{"compound": "tetragonal GeO2", "system": "N–N defect pair (N_{O}–N_{O}), charge 0, spin 1, about C2h symmetry, nucleus: O with 3 Ge at 1.88 to 1.92 Å, 2.69 Å from the atom with the most spin, mean of 4 alike", "method": "hybrid DFT (HSE06)", "principal ¹⁷O hyperfine value (smallest in size) [MHz]": -1.53, "principal ¹⁷O hyperfine value (middle in size) [MHz]": -1.62, "principal ¹⁷O hyperfine value (largest in size) [MHz]": -6.76, "core-polarization part of the isotropic ¹⁷O hyperfine coupling [MHz]": 1.19}
{"compound": "O vacancy near the interface of SiO2 on Si-strained Si0.75Ge0.25(001)", "system": "5.7 Å into the amorphous SiO2 from interface 1, total charge +1, reaction: Si-H-Si → Si-Si + H on a nearby anion", "method": "r2SCAN + harmonic transition-state theory", "remark": "one path at one site in one model; only H's modes are counted; no tunnelling; not checked against measurements", "kinetic isotope effect on the forward rate, hydrogen over deuterium (at 125 °C)": 1.7, "kinetic isotope effect on the forward rate, hydrogen over deuterium (at 400 °C)": 1.5}
{"compound": "4H-SiC (P63mc) with Cd on 2.78% of the Si sites (1.3×10²¹ cm⁻³)", "system": "periodic array of neutral dopants, site beside 4 C (hexagonal), at the undoped r2SCAN lattice, site symmetry 3m, no spin-orbit coupling", "method": "TASK on r2SCAN geometries", "remark": "not checked against measurements; another form is close in energy, and other methods may prefer it", "magnetic moment per dopant [μB]": 1.97, "magnetic moment on Cd [μB]": 0.21, "magnetic moment on Cd's neighbors [μB]": 0.74}
{"compound": "baddeleyite (ZrO2)", "system": "F–Ti defect pair (F_{O}–Ti_{Zr}), charge 0, spin 1/2, on the O site with 3 Zr at a mean 2.09 Å, about C1 symmetry, nucleus: O with 3 Zr at 2.15 to 2.27 Å and 1 Ti at 2.16 Å, 2.16 Å from the atom with the most spin", "method": "hybrid DFT (HSE06)", "principal ¹⁷O hyperfine value (smallest in size) [MHz]": -0.88, "principal ¹⁷O hyperfine value (middle in size) [MHz]": 3.66, "principal ¹⁷O hyperfine value (largest in size) [MHz]": 3.97, "core-polarization part of the isotropic ¹⁷O hyperfine coupling [MHz]": -0.07}
{"compound": "the reaction SiBrCH3* → SiCH3* + Br* on Si-terminated ZrSi2(021) (axes c < a < b)", "method": "harmonic transition-state theory on RPBE//rev-vdW-DF2", "log10 of the forward rate constant in s⁻¹ (200 °C)": 9.0, "log10 of the forward rate constant in s⁻¹ (300 °C)": 9.6, "log10 of the forward rate constant in s⁻¹ (400 °C)": 10.1, "log10 of the backward rate constant in s⁻¹ (300 °C, per site at unit coverages)": 2.9}
{"compound": "wurtzite GaN", "system": "F–P defect pair (F_{N}–P_{N}), charge +1, spin 1/2, about C1 symmetry", "method": "hybrid DFT (HSE06)", "remark": "this charge is never the stable one", "net spin on all the F atoms [electrons]": 0.11, "net spin on all the Ga atoms [electrons]": 0.55, "net spin on all the N atoms [electrons]": 0.32, "net spin on all the P atoms [electrons]": 0.03}
{"compound": "cubic MgZn3Se4", "space_group": "P-43m", "system": "Zn-site Gd (Gd_{Zn}), an ordered alloy, with the pure elements as reservoirs", "method": "hybrid DFT (HSE06)", "remark": "the guest's 4f shell is frozen; not checked against measurements", "formation energy with Fermi level in mid gap [eV]": -1.86, "most stable charge with Fermi level in mid gap [e]": 1, "formation energy with Fermi level at valence band top (charge +1) [eV]": -3.18}
{"compound": "monoclinic HfO2, space group P21/c, with Y on 6.25% and P on 6.25% of cation sites", "system": "stress-free, one quasi-random Hf28Y2P2O64 cell", "method": "DFT (r2SCAN)", "remark": "not checked against measurements", "mean optical permittivity": 4.36}
{"compound": "a single Zr adatom on Mo(211)", "method": "DFT (PBEsol)", "remark": "the same calculation in r2SCAN+rVV10 missed its lab check on metal adatoms", "adsorption energy from the free atom (negative if bound) [eV]": -7.292}
{"compound": "zinc-blende InP", "space_group": "F-43m", "system": "N–vacancy defect pair (N_{P}–V_{P}), in its lowest form at each charge", "method": "DFT (r2SCAN)", "relaxation volume (charge +3, Fermi level at the valence band top) [Å³]": 3.4, "relaxation volume (charge +3, Fermi level at the conduction band bottom) [Å³]": 44.5, "slope of the formation energy with tensile biaxial strain in the (001) plane (charge +3, Fermi level at the valence band top, minimum over orientations) [meV/%]": -49, "slope of the formation energy with tensile biaxial strain in the (001) plane (charge +3, Fermi level at the valence band top, maximum over orientations) [meV/%]": 5, "slope of the formation energy with tensile strain under uniaxial stress along [110] (charge +3, Fermi level at the valence band top, minimum over orientations) [meV/%]": -44, "slope of the formation energy with tensile strain under uniaxial stress along [110] (charge +3, Fermi level at the valence band top, maximum over orientations) [meV/%]": 3}
{"compound": "the reaction CH3OH* → CH3* + OH* on Ru(10-15) precovered with 8.9 O per nm²", "system": "1.35 nm² cell", "method": "rev-vdW-DF2", "remark": "not checked against measurements; the layer rearranges into a higher form than its reference, and a lower one may exist; the search may have missed a lower arrangement of the layer", "reaction energy (each species adsorbed separately) [eV]": 0.06}
{"compound": "amorphous indium gallium oxide with an atomic In:Ga ratio of 1:1", "system": "In atom (bonded to 5 O at 2.08 to 2.26 Å) (the lower in coupling of 2 such), defect-free, quenched sample 8", "method": "LAK on r2SCAN geometries", "remark": "such values missed their lab check, which had only other elements; a learned potential made the glass", "quadrupole coupling C_Q of ¹¹⁵In [MHz]": 202}
{"compound": "cubic Al8SbAs7", "space_group": "F-43m", "system": "Sb-site Cl (Cl_{Sb}), an ordered alloy", "method": "hybrid DFT (HSE06)", "remark": "a further charge may be stable", "highest stable charge [e]": 2, "lowest stable charge [e]": 0.00}
{"compound": "hexagonal Ti5Si3", "space_group": "P6_3/mcm", "system": "C_{i} diffusion, at the highest saddle for diffusion along [001], C next to 3 Ti", "method": "DFT (r2SCAN)", "vibrational energy ħω of C in the fixed host (lower of two modes across the path) [meV]": 74, "vibrational energy ħω of C in the fixed host (higher of two modes across the path) [meV]": 74}
{"compound": "amorphous Ga2O3", "system": "Ga atom (with a share of the trapped electrons; neighbours O at 1.94, 1.94, 1.96 and 2.10 Å; nearest metal Ga at 2.40 Å; 1.88 Å from the defect) at an O vacancy holding one H (charge -1; as H on metal; the missing O was bonded to 3 Ga; nearest metals Ga at 1.6 Å, Ga at 1.9 Å, Ga at 2.1 Å, Ga at 3.2 Å and Ga at 3.4 Å)", "method": "DFT (r2SCAN)", "remark": "not checked against measurements; a learned potential made the glass; metals trap two of the electrons; without the cell's charged background, about 0.2 eV higher per unit of positive charge; with the core hole its sign may differ", "initial-state Ga 1s binding-energy shift (relative to its element's mean in the defect-free film) [eV]": 0.21, "initial-state Ga 1s binding-energy shift (relative to the same atom without the defect) [eV]": 0.00}
{"compound": "the reaction Cu(hfac)2* + H* → Cu(hfac)* + Hhfac* on Al/Cu-terminated θ-CuAl2(101)", "system": "Hhfac: hexafluoroacetylacetone (enol), hfac: hexafluoroacetylacetonate", "method": "harmonic transition-state theory on RPBE//rev-vdW-DF2", "remark": "the barrier may be far too high, as the path may not begin at the reactant's lowest pose; only an estimate, as no saddle converged", "log10 of the backward rate constant in s⁻¹ (300 °C, per site at unit coverages)": 2.1}
{"compound": "a-InGaZnO4 obtained at a quenching rate of 3 K ps⁻¹", "system": "O atom (bonded to 1 In and 2 Ga; 3.63 Å from the defect) at an O vacancy holding one H (charge -1; as H on metal; the missing O was bonded to 1 In, 1 Ga and 1 Zn; nearest metals Ga at 1.6 Å, In at 1.9 Å, Zn at 1.9 Å, Ga at 3.2 Å and In at 3.5 Å)", "method": "LAK on r2SCAN geometries", "remark": "such values missed their lab check; a learned potential made the glass; metals trap two of the electrons, and in HSE06 such forms are almost never as stable as charge +1; includes a lasting rearrangement of the glass", "quadrupole coupling C_Q of ¹⁷O [MHz]": 5.47}
{"compound": "Hf", "space_group": "P63/mmc", "system": "Ni migration by the vacancy mechanism, on Hf's site, paired with a vacancy of Hf", "method": "DFT (r2SCAN)", "remark": "not checked against measurements", "migration barrier (within the (001) plane) [eV]": 0.74, "upper bound on the migration barrier (in all three dimensions) [eV]": 0.85, "top of the highest hop in which the guest moves (above the lowest guest-vacancy pair) [eV]": 0.74, "solute-vacancy binding energy (positive if they attract) [eV]": 0.12}
{"compound": "reaction Ni(iPr-dad)2(g) + 42/5 chd(g) → Ni(s) + 42/5 C6H6(g) + 6 C2H4(g) + 4 HCN(g) + 52/5 H2(g)", "system": "chd: 1,3-cyclohexadiene, iPr-dad: 1,4-diisopropyl-1,4-diazabutadiene", "method": "r2SCAN+rVV10//rev-vdW-DF2", "remark": "this method missed its lab check, putting depositions too far uphill", "electronic reaction energy [eV]": 11.08, "reaction free energy with each gas at 1 bar (200 °C) [eV]": -4.83, "reaction free energy with each gas at 1 bar (300 °C) [eV]": -7.53, "reaction free energy with each gas at 1 bar (400 °C) [eV]": -10.25}
{"compound": "chlorine interfacial diffusion at the coincidence-lattice interface of Mo(110) against Ti(0001)", "system": "matched at 15:14 surface cells, rotated by 0.4°, Ti strained by 1.4% and -0.6%", "method": "DFT (PBEsol)", "remark": "the same calculation in r2SCAN missed its lab check; an idealized interface; metastable, as the host can rebuild around the defect; the defect probably lies lower away from the interface; not relaxed in its magnetic state; may depend on the cell's width; the interface's composition is only metastable; a lower structure of the clean boundary exists", "migration barrier of the Cl interstitial or interstitialcy (along [-111]) [eV]": 3.45}
{"compound": "adsorbate-free W(110)", "system": "band of the C-H stretch of CH3 bonded to N (the lower in wavenumber of 2 such; 2 modes per cell) at the reacting site after the step SiMe3(NMe2) → SiMe3* + NMe2*, 1.1 nm² cell", "method": "rev-vdW-DF2", "remark": "such values missed their lab check in r2SCAN+rVV10; the product may have lower forms", "harmonic wavenumber (intensity-weighted mean) [cm-1]": 2787}
{"compound": "an extra Br atom in amorphous Ti42Si8N50", "system": "in one cell, at the highest saddle of the easiest endless path, with nearby atoms Ti 2.33, Si 2.39, Ti 2.49, Ti 2.55, N 2.60, N 2.65, N 2.66 Å away, without zero-point energy", "method": "PBEsol on rescaled r2SCAN geometries", "remark": "not checked against measurements; the glass itself settled at a site, which makes this unsure; a most stable site has a host atom moved to another place, and a lower one may have been missed; an unconverged hop may be higher; for H in metallic glasses such barriers are mostly above the measured ones; a learned potential made the glass", "activation energy of diffusion [eV]": 4.47}
{"compound": "amorphous gallium zinc oxide with an atomic Ga:Zn ratio of 1:1", "system": "H atom (neighbours Zn at 1.65 Å (which has 3 O), Zn at 1.70 Å (3 O); nearest O at 2.54 and 2.60 Å) at an O vacancy with one H 2.8 Å away (charge -1; as H on metal; the missing O was bonded to 2 Ga and 1 Zn; the metals nearest to the vacant site are Ga at 1.5 Å, Zn at 1.9 Å, Ga at 2.1 Å, Zn at 3.3 Å and Ga at 3.4 Å)", "method": "LAK on r2SCAN geometries", "remark": "such values missed their lab check, which had only other elements; a learned potential made the glass; metals trap two of the electrons", "quadrupole coupling C_Q of ²H [MHz]": 0.068, "field-gradient asymmetry η": 0.30}
{"compound": "chlorinated rutile TiO2(110), with 2.6 terminal Cl and 2.6 bridging Cl per nm²", "system": "O atom (bonded to H and C; donating an H bond to O) of intact adsorbed HCOOH, coverage 0.87 per nm²", "method": "r2SCAN on r2SCAN+rVV10 geometries", "Bader charge of O (ground state) [e]": -1.21, "Bader charge of O (with the core hole, counting its charge) [e]": -0.71, "adsorbate's gain of Bader electrons with the core hole (which overstates the charge transfer)": 0.22}
{"compound": "dissociation of adsorbed SiH4 into adsorbed SiH3 and H on the I-covered, Si-terminated TaSi2(10-12) surface (6.5 I nm⁻²)", "system": "1.53 nm² cell", "method": "harmonic transition-state theory on r2SCAN+rVV10//rev-vdW-DF2", "remark": "the same calculation in rev-vdW-DF2 missed its lab check on clean surfaces' barriers; the barrier may be far too high, as the path may not begin at the reactant's lowest pose; the surface itself rearranges; the layer rearranges into a higher form than its reference, and a lower one may exist; the search may have missed a lower arrangement of the layer; getting through the layer probably has a higher barrier", "log10 of the reaction probability per collision from the gas (300 °C, if the layer doesn't block it)": -9.7}
{"compound": "sapphire (Al2O3)", "system": "Y–vacancy defect pair (Y_{Al}–V_{Al}), charge -3, atom: Y with 7 O at 1.98 to 2.84 Å, part of the defect", "method": "DFT (r2SCAN)", "Bader charge of Y (ground state) [e]": 2.18}
{"compound": "amorphous gallium zinc oxide with an atomic Ga:Zn ratio of 1:2", "system": "O atom (bonded to 2 Ga and 1 Zn; 1.89 Å from the defect) at interstitial H (charge +1; as a hydroxyl; nearest metals Zn at 2.3 Å, Zn at 2.4 Å, Ga at 2.5 Å, Zn at 2.5 Å and Zn at 2.5 Å)", "method": "DFT (r2SCAN)", "remark": "such values missed their lab check; a learned potential made the glass", "quadrupole coupling C_Q of ¹⁷O [MHz]": 5.42, "field-gradient asymmetry η": 0.30}
{"compound": "[Cu(C4H4O5)(H2O)2]⁻ in aqueous solution", "system": "T-shaped, singlet, ligand bound by 1 carboxyl O, protonated at alcohol O; ligand, in any protonation state: L-malate", "method": "ωB97M-V/SMD//B3LYP-D4 with 12 explicit outer waters", "total intrinsic atomic orbital charge on the outer waters [e]": -0.24}
{"compound": "a Si vacancy near the interface of Si4O5N2 on Si(001)", "system": "7.7 Å into the Si from interface 1, at a site bonded to 4 Si, Fermi level at the VBM of Si, against Si", "method": "DFT (r2SCAN)", "remark": "one site in one model; a nearby site is lower; a lower state of another sort isn't counted; not checked against measurements", "formation energy (charge +1) [eV]": 3.86}
{"compound": "a-In–Ga–Zn–O with cation ratio In:Ga:Zn = 2:1:2", "system": "nearest metal to an H on metal at interstitial H (charge -1)", "method": "LAK ΔSCF on r2SCAN geometries", "remark": "not checked against measurements; a learned potential made the glass; without the cell's charged background, about 0.2 eV higher per unit of positive charge; some sites include a lasting rearrangement of the glass; most sites probably have a lower form", "core-level Ga 2p binding-energy shift (relative to its element's mean in the defect-free film, mean over 5 sites where that is Ga) [eV]": -0.06, "core-level Ga 2p binding-energy shift (relative to its element's mean in the defect-free film, lowest of 5 sites where that is Ga) [eV]": -0.34, "core-level Ga 2p binding-energy shift (relative to its element's mean in the defect-free film, highest of 5 sites where that is Ga) [eV]": 0.13, "core-level Zn 2p binding-energy shift (relative to its element's mean in the defect-free film, mean over 16 sites where that is Zn) [eV]": -0.12, "core-level Zn 2p binding-energy shift (relative to its element's mean in the defect-free film, lowest of 16 sites where that is Zn) [eV]": -0.81, "core-level Zn 2p binding-energy shift (relative to its element's mean in the defect-free film, highest of 16 sites where that is Zn) [eV]": 0.34}
{"compound": "HfZrO4", "space_group": "P-1", "system": "Hf-site Co (Co_{Hf}), an ordered alloy", "method": "r2SCAN with HSE06 band edges", "remark": "less sure for a partly filled d or f shell; a lower state may be missing; the host's gap may be too narrow; this method missed its lab check", "transition level above valence band (+2/+1) [eV]": 0.54, "transition level below conduction band (+2/+1) [eV]": 4.84}
{"compound": "cyclo[CH2CH2CH2CH2CH2CH2]* + * → cyclo[CH2CH2CH2CH2CH2CH]* + H* on Si/Ti-terminated TiSi2(131) in the C54 structure, Miller indices referred to axes with a < b < c", "method": "harmonic transition-state theory on optB88-vdW//rev-vdW-DF2", "remark": "the same calculation in rev-vdW-DF2 missed its lab check on barriers", "log10 of the forward rate constant in s⁻¹ (200 °C)": 4.0, "log10 of the forward rate constant in s⁻¹ (300 °C)": 5.5, "log10 of the forward rate constant in s⁻¹ (400 °C)": 6.5, "log10 of the backward rate constant in s⁻¹ (300 °C, per site at unit coverages)": 7.7, "log10 of the reaction probability per collision from the gas (300 °C)": -2.9}